DFT results

crystal	symmetry	functional	remark	result	expt.
Ag$_{16}$Be$_7$CuGe$_8$S$_{32}$	No. 82	r2SCAN	the magnetic order is undecided	maximum local magnetic moment 0.26 Bohr magnetons; magnetic polarization J 0.00 T; FM stabilisation energy against the most favourable competing order -4 meV per magnetic atom	-
Mn2ZnN	Cmcm	r2SCAN	-	maximum local magnetic moment 3.17 Bohr magnetons; magnetic polarization J 0.00 T; absolute DOS spin polarization at E$_F$ 0.00 %; FM stabilisation energy against the most favourable competing order -220 meV per magnetic atom	-
Cu$_{16}$In$_7$O$_{32}$Sc	No. 5	r2SCAN+U	-	maximum local magnetic moment 0.63 Bohr magnetons; magnetic polarization J 0.00 T; FM stabilisation energy against the most favourable competing order -8 meV per magnetic atom	-
As$_2$U	No. 129	r2SCAN+rVV10	-	maximum local magnetic moment 1.87 Bohr magnetons; magnetic polarization J 0.00 T; absolute DOS spin polarization at E$_F$ 0.00 %; FM stabilisation energy against the most favourable competing order -26 meV per magnetic atom	ordered moment 1.6 μB (for U, 4.2 K)
antiperovskite NTi$_3$Tl	-	r2SCAN	-	maximum local magnetic moment 0.48 Bohr magnetons; magnetic polarization J 0.00 T; absolute DOS spin polarization at E$_F$ 0.00 %; FM stabilisation energy against the most favourable competing order -14 meV per magnetic atom	-
V16NSe15	Cm	r2SCAN	the magnetic order is undecided	maximum local magnetic moment 2.36 Bohr magnetons; magnetic polarization J 0.02 T; FM stabilisation energy against the most favourable competing order -230 meV per magnetic atom	-
AlMg$_4$Sc$_3$	No. 99	r2SCAN	the magnetic order is undecided	maximum local magnetic moment 0.33 Bohr magnetons; magnetic polarization J 0.06 T; absolute DOS spin polarization at E$_F$ 41 %; FM stabilisation energy against the most favourable competing order 2 meV per magnetic atom	-
CrO$_8$PdW$_2$	No. 65	r2SCAN	-	maximum local magnetic moment 2.36 Bohr magnetons; magnetic polarization J 0.17 T; absolute DOS spin polarization at E$_F$ 100 %; FM stabilisation energy against the most favourable competing order -47 meV per magnetic atom	-
Ce3PuO8	Cmmm	r2SCAN	-	maximum local magnetic moment 3.58 Bohr magnetons; magnetic polarization J 0.29 T; FM stabilisation energy against the most favourable competing order 1 meV per magnetic atom	-
Pt$_3$Pu$_2$	No. 43	r2SCAN	-	maximum local magnetic moment 4.76 Bohr magnetons; magnetic polarization J 1.15 T; absolute DOS spin polarization at E$_F$ 52 %; FM stabilisation energy against the most favourable competing order 4 meV per magnetic atom	-
defect chalcopyrite Ga$_2$MnS$_4$	-	r2SCANh	-	maximum local magnetic moment 4.30 Bohr magnetons; magnetic polarization J 0.00 T; FM stabilisation energy against the most favourable competing order -4 meV per magnetic atom	-
FeO$_3$Ti	No. 9	r2SCAN+U	-	maximum local magnetic moment 3.40 Bohr magnetons; magnetic polarization J 0.00 T; FM stabilisation energy against the most favourable competing order -23 meV per magnetic atom	FeO3Ti (R-3): ordered moment 4 μB (for Fe, approximate, neutron diffraction)
AlCo$_5$Sc$_{12}$	No. 71	r2SCAN	-	maximum local magnetic moment 1.20 Bohr magnetons; magnetic polarization J 0.00 T; absolute DOS spin polarization at E$_F$ 0.00 %	-
CaGa	R-3m	r2SCAN	the magnetic order is undecided	maximum local magnetic moment 0.01 Bohr magnetons; magnetic polarization J 0.01 T; absolute DOS spin polarization at E$_F$ 17 %	-
Ca2MnPd7P3	I-4m2	r2SCAN	the magnetic order is undecided	maximum local magnetic moment 4.33 Bohr magnetons; magnetic polarization J 0.00 T; absolute DOS spin polarization at E$_F$ 0.00 %; FM stabilisation energy against the most favourable competing order -3 meV per magnetic atom	-
Rh2PaY	Fm-3m	r2SCAN	-	maximum local magnetic moment 0.30 Bohr magnetons; magnetic polarization J 0.06 T; absolute DOS spin polarization at E$_F$ 27 %	-
Fe$_5$Ni$_2$	No. 12	r2SCAN	-	maximum local magnetic moment 2.96 Bohr magnetons; magnetic polarization J 2.27 T; absolute DOS spin polarization at E$_F$ 63 %; FM stabilisation energy against the most favourable competing order 107 meV per magnetic atom	-
CuLaO$_3$	No. 167	r2SCAN+rVV10	-	maximum local magnetic moment 0.71 Bohr magnetons; magnetic polarization J 0.00 T; FM stabilisation energy against the most favourable competing order -88 meV per magnetic atom	-
Fe$_7$Li$_5$O$_{12}$	No. 5	r2SCAN+U	-	maximum local magnetic moment 3.96 Bohr magnetons; magnetic polarization J 0.69 T; FM stabilisation energy against the most favourable competing order -61 meV per magnetic atom	-
O$_{48}$Sc$_7$TcW$_{12}$	No. 1	r2SCAN	the magnetic order is undecided	maximum local magnetic moment 1.15 Bohr magnetons; magnetic polarization J 0.02 T; FM stabilisation energy against the most favourable competing order 0.0 meV per magnetic atom	-
Cu$_6$TiZn	No. 25	r2SCAN+rVV10	the magnetic order is undecided	maximum local magnetic moment 0.39 Bohr magnetons; magnetic polarization J 0.08 T; absolute DOS spin polarization at E$_F$ 6 %; FM stabilisation energy against the most favourable competing order 3 meV per magnetic atom	-
BaLa$_2$O$_2$	No. 164	r2SCAN	-	maximum local magnetic moment 0.21 Bohr magnetons; magnetic polarization J 0.00 T; absolute DOS spin polarization at E$_F$ 0.00 %; FM stabilisation energy against the most favourable competing order -20 meV per magnetic atom	-
MnS$_8$Ti$_4$	No. 164	r2SCAN+rVV10	the magnetic order is undecided	maximum local magnetic moment 3.99 Bohr magnetons; magnetic polarization J 0.15 T; absolute DOS spin polarization at E$_F$ 62 %; FM stabilisation energy against the most favourable competing order 0.0 meV per magnetic atom	-
CoGa$_{35}$N$_{36}$	No. 156	r2SCAN	-	maximum local magnetic moment 2.67 Bohr magnetons; magnetic polarization J 0.00 T; FM stabilisation energy against the most favourable competing order -4 meV per magnetic atom	-
AuBa$_6$Pt	No. 163	r2SCAN	-	maximum local magnetic moment 0.02 Bohr magnetons; magnetic polarization J 0.01 T; absolute DOS spin polarization at E$_F$ 2 %	-
Cu$_3$Ge$_4$Na$_2$O$_{12}$	No. 2	r2SCAN	the magnetic order is undecided	maximum local magnetic moment 0.68 Bohr magnetons; magnetic polarization J 0.05 T; FM stabilisation energy against the most favourable competing order -24 meV per magnetic atom	-
Mg$_7$O$_{32}$PdSc$_{16}$	No. 215	r2SCAN0	the magnetic order is undecided	maximum local magnetic moment 1.32 Bohr magnetons; magnetic polarization J 0.03 T	-
FeNi5Al2	Pbam	r2SCAN	-	maximum local magnetic moment 2.91 Bohr magnetons; magnetic polarization J 0.53 T; absolute DOS spin polarization at E$_F$ 56 %; FM stabilisation energy against the most favourable competing order 20 meV per magnetic atom	-
Co$_4$GeMn$_3$	No. 139	r2SCAN	-	maximum local magnetic moment 3.32 Bohr magnetons; magnetic polarization J 1.91 T	-
I$_6$LiMn$_2$	No. 162	r2SCAN+rVV10	-	maximum local magnetic moment 4.35 Bohr magnetons; magnetic polarization J 0.36 T; absolute DOS spin polarization at E$_F$ 100 %; FM stabilisation energy against the most favourable competing order 5 meV per magnetic atom	-
Mn$_2$Si$_2$Y	No. 139	r2SCAN	-	maximum local magnetic moment 2.37 Bohr magnetons; magnetic polarization J 0.00 T; absolute DOS spin polarization at E$_F$ 0.00 %; FM stabilisation energy against the most favourable competing order -28 meV per magnetic atom	ordered moment 2.4 μB (for Mn)
Mg$_7$O$_{16}$PdV$_8$	No. 2	HSE06	-	maximum local magnetic moment 2.20 Bohr magnetons; magnetic polarization J 0.00 T; FM stabilisation energy against the most favourable competing order -194 meV per magnetic atom	-